Q: What does r2SCAN meta-GGA give for CoNiSi (space group F-43m) (on the lattice of PtNiSi)?
A: The total magnetic moment per atom is 0.72 μ_B/atom.

Task: estimate the revTPSS result for trigonal Co3Pd4Sn4 (space group P3m1).
Answer: total magnetic moment per atom 0.06 μ_B/atom

Q: What does DFT (PBE) give for tetragonal Ni15Al4Sb (space group P4/mmm)?
A: The total magnetic moment per atom is 0.00 μ_B/atom.

Task: estimate the DFT (PBE) result for cubic V2MnNi3Ga2 (space group Pn-3m).
Answer: total magnetic moment per atom 0.00 μ_B/atom